First-principles data

Crystal  Space group  Case  Method  Highest kinetic energy reached by any atom except the primary knock-on atom after a recoil of 11.9 eV [eV]  Highest kinetic energy reached by any atom except the primary knock-on atom after a recoil of 14.3 eV [eV]  Highest kinetic energy reached by any atom except the primary knock-on atom after a recoil of 17.2 eV [eV]  Highest kinetic energy reached by any atom except the primary knock-on atom after a recoil of 20.6 eV [eV]  Highest kinetic energy reached by any atom except the primary knock-on atom after a recoil of 24.8 eV [eV]  Highest kinetic energy reached by any atom except the primary knock-on atom after a recoil of 29.7 eV [eV]
MgO  Fm-3m  recoiling Mg atom, bonded to 6 O, 184-atom cell at 0 K, kicked about 3° off [111], 52° from pointing at a bonded neighbour, on a line that passes 0.2 Å from the O atom 3.6 Å ahead  r²SCAN molecular dynamics  0.9  1.2  2.6  4.1  6.6  10.0